Computed values

InTiTaO6 (P21/c) by r2SCAN => formation energy per atom -2.85 eV per atom
InSeI (P3m1) by optB86b-vdW => formation energy per atom -0.47 eV per atom
RbGeI3 (Pna21) by r2SCAN+rVV10 => formation energy per atom -0.88 eV per atom
LiFe2Si (Pmmn) by r2SCAN => formation energy per atom -0.11 eV per atom
HoZn2 (Imma) by r2SCAN => formation energy per atom -0.46 eV per atom
Ba4Sb2O (Cmcm) by r2SCAN => formation energy per atom -1.79 eV per atom
TmAg2SbS4 (C2) by r2SCAN+rVV10 => formation energy per atom -0.88 eV per atom
Hg3Ga2Te5Br2 (Amm2) by r2SCAN+rVV10 => formation energy per atom -0.40 eV per atom